formula & symmetry & case & method & surface energy γ [J m-2] \\
\hline
Pt2Sn3 & P63/mmc & (0001) surface, 6.5 Å film & r2SCAN & 0.8 \\